When CdRbSb (space group P4/nmm) is calculated with DFT (LDA), the volume is 31.7 Å³/atom.
When AgLiCl2 (space group P4/mmm) is calculated with DFT-HSE06, the calculated smallest direct gap is 3.685 eV.